First-principles data

We ran r2SCAN on the 119Sn Mössbauer spectrum of LaAu11Sn [C2/m] and found that its isomer shift against CaSnO3 or SnO2 (Sn) is 1.66 mm/s, its quadrupole splitting (Sn) is -0.45 mm/s, its field gradient Vzz (Sn) is 5.18 ×10²¹ V/m² and its field gradient's asymmetry (Sn) is 0.57. We ran r2SCAN on recoil-free γ-ray resonance absorption by tin-119 in Ti8IrSn2 [Immm, #71] and found that its isomer shift against CaSnO3 or SnO2 (Sn) is 1.49 mm/s, its quadrupole splitting (Sn) is 0.50 mm/s, its field gradient Vzz (Sn) is -5.64 ×10²¹ V/m² and its field gradient's asymmetry (Sn) is 0.65. When recoil-free γ-ray resonance absorption by tin-119 in Rb3Y3SnS8 [R-3m, #166] is calculated with r²SCAN+rVV10, the isomer shift against CaSnO3 or SnO2 (Sn) is 1.08 mm/s, the quadrupole splitting (Sn) is 0.05 mm/s, the field gradient Vzz (Sn) is -0.61 ×10²¹ V/m² and the field gradient's asymmetry (Sn) is 0.00. When recoil-free γ-ray resonance absorption by tin-119 in MnIn2SnBr6 [P21/c, #14] is calculated with r²SCAN+rVV10, the isomer shift against CaSnO3 or SnO2 (Sn) is 4.19 mm/s, the quadrupole splitting (Sn) is 0.14 mm/s, the field gradient Vzz (Sn) is 1.44 ×10²¹ V/m² and the field gradient's asymmetry (Sn) is 0.97. We ran r2SCAN on the 119Sn Mössbauer spectrum of ZnCr2SnO6 [R3] and found that its isomer shift against CaSnO3 or SnO2 (Sn) is 0.32 mm/s, its quadrupole splitting (Sn) is -0.52 mm/s, its field gradient Vzz (Sn) is 6.25 ×10²¹ V/m² and its field gradient's asymmetry (Sn) is 0.00. When recoil-free γ-ray resonance absorption by tin-119 in Ba2Pt4SnAs3 [P-4m2, #115] is calculated with r2SCAN, the isomer shift against CaSnO3 or SnO2 (Sn) is 2.00 mm/s, the quadrupole splitting (Sn) is 1.35 mm/s, the field gradient Vzz (Sn) is -16.3 ×10²¹ V/m² and the field gradient's asymmetry (Sn) is 0.00. When recoil-free γ-ray resonance absorption by tin-119 in InGa2Sn [Pmmn, #59] is calculated with r2SCAN, the isomer shift against CaSnO3 or SnO2 (Sn) is 2.51 mm/s, the quadrupole splitting (Sn) is -0.78 mm/s, the field gradient Vzz (Sn) is 9.16 ×10²¹ V/m² and the field gradient's asymmetry (Sn) is 0.40. When the 119Sn Mössbauer spectrum of Fr2Hg3Sn2S8 [P-1] is calculated with r²SCAN+rVV10, the isomer shift against CaSnO3 or SnO2 (Sn) is 1.34 mm/s, the quadrupole splitting (Sn) is -0.42 mm/s, the field gradient Vzz (Sn) is 4.58 ×10²¹ V/m² and the field gradient's asymmetry (Sn) is 0.83. When recoil-free γ-ray resonance absorption by tin-119 in CuSn2 [I4/mcm, #140] is calculated with r2SCAN, the isomer shift against CaSnO3 or SnO2 (Sn) is 2.66 mm/s, the quadrupole splitting (Sn) is 0.34 mm/s, the field gradient Vzz (Sn) is -4.11 ×10²¹ V/m² and the field gradient's asymmetry (Sn) is 0.22. We ran r2SCAN on the 119Sn Mössbauer spectrum of Y3CrAl3Sn2 [P-62m] and found that its isomer shift against CaSnO3 or SnO2 (Sn) is 1.78 mm/s, its quadrupole splitting (Sn) is 1.05 mm/s, its field gradient Vzz (Sn) is -12.7 ×10²¹ V/m² and its field gradient's asymmetry (Sn) is 0.00. We ran r²SCAN+rVV10 on the 119Sn Mössbauer spectrum of SnGe3Se4 [Pmn21] and found that its isomer shift against CaSnO3 or SnO2 (Sn) is 3.33 mm/s, its quadrupole splitting (Sn) is 1.27 mm/s, its field gradient Vzz (Sn) is -14.8 ×10²¹ V/m² and its field gradient's asymmetry (Sn) is 0.46. When recoil-free γ-ray resonance absorption by tin-119 in HfRhSn [P-62c, #190] is calculated with r2SCAN, the isomer shift against CaSnO3 or SnO2 (Sn) is 1.48 mm/s, the quadrupole splitting (Sn) is -0.62 mm/s, the field gradient Vzz (Sn) is 6.55 ×10²¹ V/m² and the field gradient's asymmetry (Sn) is 0.93.